the B_Si point defect with 4 Ti, 2 Ge and 2 Si neighbours in amorphous Ti0.33(Si,Ge)0.67 at its contact with the Si0.5Ge0.5 substrate (site 7 of sample 4) was studied in r²SCAN (VASP, relaxed, k points: 4), where its ΔE_seg (bulk reference) equals -0.42 eV, its ΔΦ_Bn equals 0.01 eV and its excess volume introduced by the dopant equals -5.10 Å³. Within r²SCAN (our DFT code, on VASP's structure), B for Si in plane 5 (site 1, with 4 Si as neighbours) at a contact of amorphous Ti0.50Si0.50 on Si, sample 5 is found to have a ΔE_seg (bulk reference) of -0.6 eV and a ΔΦ_Bn of 0.860 eV. Al substituting for Si in plane 4 (site 4, 4 Si neighbors) at the a-Ti0.50Si0.50/Si interface, sample 9 was studied in HSE06 with spin–orbit coupling, where its ΔE_seg (bulk reference) equals -1.22 eV and its ΔΦ_Bn equals 0.660 eV. the S-on-Si defect in atomic layer 3 (site 5, next to 4 Si atoms) of the Si/amorphous Ti0.50Si0.50 junction, wide sample 7 was studied in HSE06 with spin–orbit coupling, where its ΔE_seg (bulk reference) equals -1.48 eV and its ΔΦ_Bn equals -0.411 eV. substitutional C on Si site 2 (3 Hf and 3 Si neighbors) in layer 1 of the a-Hf0.50Si0.50/Si interface (sample 3) was studied in HSE06 with spin–orbit coupling, where its ΔE_seg (bulk reference) equals -0.91 eV and its ΔΦ_Bn equals 0.192 eV. Ga for Ge in the film (site 13, with 8 Ti and 1 Si as neighbours) at a contact of amorphous Ti0.50(Si,Ge)0.50 on Si0.5Ge0.5, sample 3 was studied in HSE06 with spin–orbit coupling, where its ΔE_seg (bulk reference) equals -0.31 eV and its ΔΦ_Bn equals -0.01 eV. Ga replacing Si in atomic plane 1 of the interface between amorphous Ti0.50Si0.50 and Si (site 5, coordinated to 2 Ti and 3 Si, wide sample 9) was studied in HSE06 with spin–orbit coupling, where its ΔE_seg (bulk reference) equals -1.48 eV and its ΔΦ_Bn equals 0.042 eV. Within r²SCAN (VASP, relaxed), In in a void of the film (site 2, with 1 Mo and 7 Si as neighbours) at a contact of amorphous Mo0.33Si0.67 on Si, sample 3 is found to have a ΔE_seg (bulk reference) of -1.03 eV, a ΔΦ_Bn of -0.120 eV and an excess volume introduced by the dopant of 9.14 Å³. Within r²SCAN (VASP, unrelaxed), As substituting for Si in plane 4 (site 1, 4 Si neighbors) at the a-Ti0.33Si0.67/Si interface, sample 3 is found to have a ΔE_seg (bulk reference) of -0.26 eV and a ΔΦ_Bn of -0.905 eV. the arsenic dopant replacing germanium at site 2 of atomic plane 3 (coordinated by 3 Ge and 1 Si) at the interface between Si0.5Ge0.5 and amorphous Ni0.50(Si,Ge)0.50, sample 3 was studied in HSE06 with spin–orbit coupling, where its ΔE_seg (bulk reference) equals -0.96 eV and its ΔΦ_Bn equals -0.432 eV. Within HSE06 with spin–orbit coupling, C_Si at the a-Ti0.62(Si,Ge)0.38/Si0.5Ge0.5 contact (sample 1, plane 3, site 2, neighbours: 2 Ge, 2 Si) is found to have a ΔE_seg (bulk reference) of -0.35 eV and a ΔΦ_Bn of 0.052 eV. S for Ge in the film (site 7, with 4 Ti and 1 Ge as neighbours) at a contact of amorphous Ti0.50Ge0.50 on Ge, sample 2 was studied in r²SCAN (our DFT code, on VASP's structure), where its ΔE_seg (bulk reference) equals -3.21 eV and its ΔΦ_Bn equals -0.018 eV. Within HSE06 with spin–orbit coupling, wide sample 4 of the Si/amorphous Ti0.50Si0.50 junction with Si replaced by P at site 8 of the film (coordination shell of 4 Ti and 5 Si) is found to have a ΔE_seg (bulk reference) of -0.78 eV and a ΔΦ_Bn of 0.061 eV. In substituting for Si in plane 3 (site 1, 4 Si neighbors) at the a-Ti0.33Si0.67/Si interface, sample 2 was studied in r²SCAN (our DFT code, on VASP's structure, k points: 4, spin orbit: False), where its ΔE_seg (bulk reference) equals -0.4 eV and its ΔΦ_Bn equals 0.200 eV. substitutional P on Si site 3 (4 Ti and 2 Si neighbors) in layer 1 of the a-Ti0.50(Si,Ge)0.50/Si0.5Ge0.5 interface (sample 6) was studied in r²SCAN (VASP, relaxed), where its ΔE_seg (bulk reference) equals -1.54 eV, its ΔΦ_Bn equals 0.001 eV and its excess volume introduced by the dopant equals -2.64 Å³. substitutional Al on Si site 2 (1 Ti, 2 Ge and 2 Si neighbors) in plane 2 of the amorphous Ti0.50(Si,Ge)0.50/Si0.5Ge0.5 interface (sample 2) was studied in HSE06 with spin–orbit coupling, where its ΔE_seg (bulk reference) equals -1.16 eV and its ΔΦ_Bn equals 0.164 eV. Within r²SCAN (VASP, unrelaxed, k points: 4, spin orbit: False), substitutional Sb on Si site 3 (4 Ti and 2 Si neighbors) in layer 1 of the a-Ti0.50Si0.50/Si interface (sample 7) is found to have a ΔE_seg (bulk reference) of -1.27 eV and a ΔΦ_Bn of -0.089 eV. the S-doped a-Ti0.50(Si,Ge)0.50 contact on Si0.5Ge0.5 (wide sample 3, dopant on Ge site 7 in layer 1, coordination 3 Ti + 2 Ge + 1 Si) was studied in r²SCAN (our DFT code, on VASP's structure, k points: 3), where its ΔE_seg (bulk reference) equals -2.36 eV and its ΔΦ_Bn equals -0.035 eV. Within r²SCAN (our DFT code, on VASP's structure, k points: 4), substitutional Sn on Si site 2 (2 Ti and 2 Si neighbors) in layer 1 of the a-Ti0.50Si0.50/Si interface (sample 10) is found to have a ΔE_seg (bulk reference) of -0.72 eV and a ΔΦ_Bn of 0.005 eV. B for Ge in plane 1 (site 1, with 1 Ti and 4 Ge as neighbours) at a contact of amorphous Ti0.50Ge0.50 on Ge, sample 1 was studied in HSE06 with spin–orbit coupling, where its ΔE_seg (bulk reference) equals 0.13 eV and its ΔΦ_Bn equals 0.027 eV. Within HSE06 with spin–orbit coupling, substitutional P on Si site 2 (1 Co and 4 Si neighbors) in layer 2 of the a-Co0.50Si0.50/Si interface (sample 1) is found to have a ΔE_seg (bulk reference) of -0.92 eV and a ΔΦ_Bn of -0.200 eV. Within HSE06 (VASP, unrelaxed, k points: 2, spin orbit: False), sample 3 of the a-Ti0.62(Si,Ge)0.38/Si0.5Ge0.5 contact stack with Sn-for-Si substitution at film site 1 (next to 4 Ti and 3 Ge) is found to have a ΔE_seg (bulk reference) of 0.35 eV and a ΔΦ_Bn of -0.007 eV. Within r²SCAN (VASP, unrelaxed), Sb for Si in plane 1 (site 1, with 4 Si as neighbours) at a contact of amorphous Pt0.50Si0.50 on Si, sample 1 is found to have a ΔE_seg (bulk reference) of -0.91 eV and a ΔΦ_Bn of -0.354 eV. Within r²SCAN (our DFT code, on VASP's structure, spin orbit: False), P substituting for Si in plane 4 (site 1, 4 Si neighbors) at the a-Pt0.50Si0.50/Si interface, sample 3 is found to have a ΔE_seg (bulk reference) of -0.66 eV and a ΔΦ_Bn of -0.907 eV.